[r2SCAN+SOC] Zr3NbAl12 (P4mm), neutral Zr vacancy (site 1 of 3), 64-atom cell: mean density of states in a window of roughly ±0.4 eV centred on E_F = 0.274 states/eV per atom